Computed values

r²SCAN+rVV10 with HSE06 band edges gives F-43m GaAs(111)B on P-3m1 MgO2H2(0001) a valence band lineup (GaAs measured from MgO2H2) of 4.24 eV and a conduction band lineup (GaAs measured from MgO2H2) of -1.00 eV.

r²SCAN+rVV10 with HSE06 band edges predicts that cubic BaSnO3(100) with a rhombohedral TlErS2(0001) overlayer (remark: 4f levels left out) has a valence band lineup (TlErS2 measured from BaSnO3) of 2.70 eV and a conduction band lineup (TlErS2 measured from BaSnO3) of 1.93 eV.

r²SCAN+rVV10 with HSE06 band edges gives F-43m CdSe(110) on Pm-3m CsBr(110) a valence band lineup (CdSe measured from CsBr) of 1.84 eV and a conduction band lineup (CdSe measured from CsBr) of -2.33 eV.

r²SCAN+rVV10 with HSE06 band edges predicts that tetragonal Ga2AsP(001) [zincblende (100)] with a cubic NaCl(100) overlayer has a valence band lineup (NaCl measured from Ga2AsP) of -3.67 eV and a conduction band lineup (NaCl measured from Ga2AsP) of 1.26 eV.

r²SCAN+rVV10 with HSE06 band edges gives I4/mmm Ba2ZrO4(001) on P-3m1 MgI2(0001) a valence band lineup (Ba2ZrO4 measured from MgI2) of 1.66 eV and a conduction band lineup (Ba2ZrO4 measured from MgI2) of 2.13 eV.

r²SCAN+rVV10 with HSE06 band edges predicts that hexagonal MoTe2(0001) with a cubic Rb2O(111) overlayer has a valence band lineup (Rb2O measured from MoTe2) of 0.275 eV and a conduction band lineup (Rb2O measured from MoTe2) of 1.81 eV.

r²SCAN+rVV10 with HSE06 band edges predicts that Fm-3m Rb2PbCl6(111) on P42/nmc ZrO2(101) has a valence band lineup (Rb2PbCl6 measured from ZrO2) of -0.750 eV and a conduction band lineup (Rb2PbCl6 measured from ZrO2) of -4.16 eV.

r²SCAN+rVV10 with HSE06 band edges predicts that I4/mmm Ba3In2O6(001) on P-4m2 AlInP2(100) [zincblende (110)] has a valence band lineup (Ba3In2O6 measured from AlInP2) of -0.872 eV and a conduction band lineup (Ba3In2O6 measured from AlInP2) of -0.943 eV.

r²SCAN+rVV10 with HSE06 band edges predicts that cubic GaP(111)B with a trigonal BaMg2P2(0001) overlayer, coincidence cell 2 has a valence band lineup (BaMg2P2 measured from GaP) of -1.23 eV and a conduction band lineup (BaMg2P2 measured from GaP) of -1.68 eV.

r²SCAN+rVV10 with HSE06 band edges predicts that tetragonal BaSrTi2O6(110) [perovskite (100)] with a cubic RbF(100) overlayer has a valence band lineup (RbF measured from BaSrTi2O6) of -2.63 eV and a conduction band lineup (RbF measured from BaSrTi2O6) of 1.80 eV.

r²SCAN+rVV10 with HSE06 band edges predicts that orthorhombic Au2O3(110) with a cubic GaP(110) overlayer, coincidence cell 2 has a valence band lineup (GaP measured from Au2O3) of 0.452 eV and a conduction band lineup (GaP measured from Au2O3) of 0.164 eV.

r²SCAN+rVV10 with HSE06 band edges gives tetragonal Li2CN2(101) with a tetragonal MgF2(101) overlayer a valence band lineup (MgF2 measured from Li2CN2) of -4.68 eV and a conduction band lineup (MgF2 measured from Li2CN2) of 0.0297 eV.

r²SCAN+rVV10 with HSE06 band edges gives monoclinic TaON(11-1) with a tetragonal CdZnTe2(100) [zincblende (110)] overlayer a valence band lineup (CdZnTe2 measured from TaON) of 1.96 eV and a conduction band lineup (CdZnTe2 measured from TaON) of 0.411 eV.

r²SCAN+rVV10 with HSE06 band edges gives cubic Mg2Sn(111) with a trigonal MgCl2(0001) overlayer a valence band lineup (MgCl2 measured from Mg2Sn) of -6.17 eV and a conduction band lineup (MgCl2 measured from Mg2Sn) of 0.789 eV.

r²SCAN+rVV10 with HSE06 band edges predicts that CaFe2O4-type SrY2O4(001) with a cubic ZnSe(110) overlayer has a valence band lineup (ZnSe measured from SrY2O4) of 1.49 eV and a conduction band lineup (ZnSe measured from SrY2O4) of -1.47 eV.

r²SCAN+rVV10 with HSE06 band edges predicts that TiO2(101) (I41/amd) with a columbite-type MgNb2O6(100) overlayer has a valence band lineup (MgNb2O6 measured from TiO2) of 0.211 eV and a conduction band lineup (MgNb2O6 measured from TiO2) of 1.80 eV.

r²SCAN+rVV10 with HSE06 band edges predicts that tetragonal CuGaS2(103) with a high-temperature BaSiO3(001) overlayer has a valence band lineup (BaSiO3 measured from CuGaS2) of -2.69 eV and a conduction band lineup (BaSiO3 measured from CuGaS2) of 1.59 eV.

r²SCAN+rVV10 with HSE06 band edges predicts that Fd-3m La2Zr2O7(110) on P-421m BaSe3(100) has a valence band lineup (La2Zr2O7 measured from BaSe3) of -1.63 eV and a conduction band lineup (La2Zr2O7 measured from BaSe3) of 2.06 eV.

r²SCAN+rVV10 with HSE06 band edges gives monoclinic PrNbO4(110) with a SiO2(001) (P41212) overlayer (remark: 4f levels left out) a valence band lineup (SiO2 measured from PrNbO4) of -0.581 eV and a conduction band lineup (SiO2 measured from PrNbO4) of 1.74 eV.

r²SCAN+rVV10 with HSE06 band edges gives P21/c La2SiO5(100) on P-3m1 MgI2(0001) a valence band lineup (La2SiO5 measured from MgI2) of 0.585 eV and a conduction band lineup (La2SiO5 measured from MgI2) of 2.69 eV.

r²SCAN+rVV10 with HSE06 band edges predicts that cubic ScPtSb(110) with a cubic SrTiO3(110) overlayer has a valence band lineup (SrTiO3 measured from ScPtSb) of -3.40 eV and a conduction band lineup (SrTiO3 measured from ScPtSb) of -0.841 eV.

r²SCAN+rVV10 with HSE06 band edges gives Im-3 IrAs3(110) on F-43m TiPtSn(110) a valence band lineup (IrAs3 measured from TiPtSn) of 0.781 eV and a conduction band lineup (IrAs3 measured from TiPtSn) of 0.304 eV.

r²SCAN+rVV10 with HSE06 band edges predicts that cubic KCl(100) with a cubic BAs(110) overlayer has a valence band lineup (BAs measured from KCl) of 1.86 eV and a conduction band lineup (BAs measured from KCl) of -2.97 eV.

r²SCAN+rVV10 with HSE06 band edges predicts that anti-Ruddlesden-Popper Na4OI2(001) with a C-type Lu2O3(100) overlayer has a valence band lineup (Lu2O3 measured from Na4OI2) of -1.50 eV and a conduction band lineup (Lu2O3 measured from Na4OI2) of 0.492 eV.